First-principles data

With HSE06@PBE, we obtain for MoO9W2 (No. 65) (biaxial ε∥ = +1.5%, (001) plane) a calculated minimum direct energy gap of 2.436 eV.